According to r2SCAN, Sb at the Sn position in Na<sub>2</sub>ZnSn<sub>2</sub>S<sub>6</sub> (Fdd2) (1 in 8) (remark: doubtful: the cell, or its vacuum, may be too small for this result) has an energy of substitution of 1.53 eV. According to PBEsol, Ni substituting for Mg in MgVO3 (Cmcm) (1 in 6) has an energy of substitution of 4.66 eV. According to r2SCAN+SOC, In substituting for Zn in AuCu2Zn (P4/mmm) (1 in 8) has an energy of substitution of 0.42 eV. According to r2SCAN, Sb substituting for Ge in LaYGeSe (R3m) (1 in 7) has an energy of substitution of -0.93 eV.